Computed values

With DFT (r2SCAN), we obtain for a (110) film of ScPt (about 14 Å thick, with Pd for the outermost Pt) a density of states within about 0.2 eV of the Fermi energy of 0.562 states/eV per atom.

With DFT (r2SCAN), we obtain for a (010)-oriented La4Bi2AsN2 surface (space group C2/m) (thickness t = 6.2 Å) a density of states within about 0.2 eV of the Fermi energy of 0.220 states/eV per atom.

With HSEsol, we obtain for a (100)-oriented Zr5Cu2Al surface (space group I4/mmm) (thickness t = 10.7 Å) a density of states within about 0.2 eV of the Fermi energy of 0.758 states/eV per atom.

With DFT (r2SCAN), we obtain for a (10-10)-oriented film of GdLa2O3 (slab thickness of about 9 Å, indexed in the ordered cell, La atoms nearest the surface replaced with Y) a density of states within about 0.2 eV of the Fermi energy of 0.304 states/eV per atom, a degree of spin polarisation around E_F of -17.99 % and a maximum local spin moment of 6.968 μB.

With BEEF-vdW, we obtain for a (100)-oriented YRh2GaSi surface (space group P4/nmm) (thickness t = 8.1 Å) (remark: doubtful) a density of states within about 0.2 eV of the Fermi energy of 0.547 states/eV per atom.

With hybrid DFT (HSE06), we obtain for a (10-10)-oriented Ru4Pt surface (space group P63/mmc) (thickness t = 4.7 Å) a density of states within about 0.2 eV of the Fermi energy of 0.765 states/eV per atom.

Calculations on a (001)-oriented film of SrNi2In2 (around 10 Å in thickness, indices relative to the ordered structure's axes) with HISS+SOC yield a density of states within about 0.2 eV of the Fermi energy of 0.522 states/eV per atom.

With DFT (r2SCAN), we obtain for a (100)-oriented Au8In surface (space group C2/m) (thickness t = 17.2 Å) a density of states within about 0.2 eV of the Fermi energy of 0.294 states/eV per atom.

Calculations on a (001)-oriented Ta11Ru surface (space group Immm) (thickness t = 20.6 Å) with hybrid DFT (HSE06) yield a density of states within about 0.2 eV of the Fermi energy of 0.810 states/eV per atom.

Calculations on TaNi3 (space group P63/mmc) with DFT (PBEsol) yield a density of states within about 0.2 eV of the Fermi energy of 0.509 states/eV per atom.

Calculations on Sr2Pd2Ga (space group Fdd2) with hybrid DFT (HSE06) yield a density of states within about 0.2 eV of the Fermi energy of 0.433 states/eV per atom.

With DFT (r2SCAN), we obtain for Fe2Pd3Ni (space group C2/m) a density of states within about 0.2 eV of the Fermi energy of 0.703 states/eV per atom, a degree of spin polarisation around E_F of -66.03 %, a polycrystalline shear modulus in the Voigt-Reuss-Hill approximation of 67.85 GPa, a VRH Young's modulus of 181.0 GPa, a maximum local spin moment of 3.453 μB and a Poisson's ratio (Hill) of 0.334.